{"compound": "Pca2_1 HfO₂ (101) slab in vacuum (8 cation layers)", "system": "P along [001], double-sided H₂O adsorption (3 per face) with 1 H⁺ removed at P+ and re-adsorbed at P−, all per 36 Å² cell", "method": "LDA on r2SCAN+rVV10 geometries", "remark": "not checked against measurements; some molecules are loosely bound and turn easily; sensitive to the arrangement of H", "vacuum level difference between the polar faces (positive minus negative) [eV]": 0.84}
{"compound": "a free-standing (001) film of 4 cation layers cut from polar orthorhombic (Pca21) Hf0.5Zr0.5O2", "system": "polar axis c, Hf and Zr in alternate planes, with 2 H2O taken up on each face and 1 × (H⁺ taken off on the positive face and H⁺ added on the negative face) per 26 Å² cell", "method": "PBEsol on r2SCAN+rVV10 geometries", "remark": "not checked against measurements; sensitive to the arrangement of H", "vacuum level difference between the polar faces (positive minus negative) [eV]": 0.38}
{"compound": "Pca2_1 ZrO₂ (111) slab in vacuum (5 cation layers)", "system": "polar axis ∥ c, biaxial strain ε = -3%, 1 × (OH⁻ on the +P face, H⁺ on the −P face) added per 43 Å² surface cell", "method": "LDA on r2SCAN+rVV10 geometries", "remark": "not checked against measurements; sensitive to the arrangement of H", "vacuum level difference between the polar faces (positive minus negative) [eV]": -0.07}